Simulation summary

- tetragonal NaLi2CuO2 (I4mm), (001)-plane biaxial strain: +3%: DFT-LDA computed energy gap 2.28 eV
- tetragonal Cu3Bi3Sn2 (P4mm): RPBE DOS within ~0.2 eV of E_F 0.468 states/eV per atom
- tetragonal AlNO4 (I-4): GGA-PBEsol stiffness matrix element C33 65.39 GPa, stiffness matrix element C44 32.96 GPa, Poisson's ratio (Voigt–Reuss–Hill average) 0.274, longitudinal sound speed in the polycrystalline material 5.724 km s⁻¹, v_t (polycrystal) 3.192 km s⁻¹, Debye temperature (elastic) 477.0 K
- CuPt-ordered In0.5Al0.5P: GGA-PBEsol minimum optical phonon frequency ω_min at the Γ point (imaginary modes negative) 75.21 1/cm